Computed values

TlVO2(TeO3) [Pna21] by r2SCAN with spin–orbit coupling → valence-band spin splitting 0.00 meV, CB spin splitting 21 meV, conduction-band spin-splitting constant α 0.14 eV Å
Bi2OSe2 [P4/nmm] by r2SCAN+rVV10 → energy offset between the first and second valence bands 0.00 eV
orthorhombic YScCo₂Ga [Imm2] by DFT (r2SCAN) → average QTAIM atomic volume of Y 15.3 Å^3, average QTAIM atomic volume of Sc 12.1 Å^3, average QTAIM atomic volume of Co 19.1 Å^3, average QTAIM atomic volume of Ga 20.1 Å^3
monoclinic CaLa₅Bi₆ [C2/m] by r2SCAN+rVV10 (remark: metallic, and in good metals electrons carry most of the heat) → bulk/shear modulus ratio 2.15, longitudinal wave velocity 3.24 km s⁻¹, S-wave velocity V_S 1.74 km s⁻¹, average sound velocity 1.94 km s⁻¹, T_D 175 K, minimum lattice thermal conductivity κ_min 0.34 W/(m K)
orthorhombic Ba₃Ni₂Al₂ [Pbcm] by DFT (r2SCAN) → mean Bader effective charge Q_B of Ba 0.96 e, mean Bader effective charge Q_B of Ni -1.33 e, mean Bader effective charge Q_B of Al -0.11 e
orthorhombic HfTiW₁₄ [Cmmm] by DFT (r2SCAN) → g(E_F) 0.38 per eV per atom
triclinic Ba₈Pd₂As [P1̄] by r2SCAN+rVV10 → arsenic 4p occupation number per atom 5.0, mean energy of the filled arsenic 4p states measured from the Fermi level -2.23 eV
rhombohedral Ni(ClO₄)₂ [R3̄] by r2SCAN+rVV10 → second-order elastic constant C15 1.5 GPa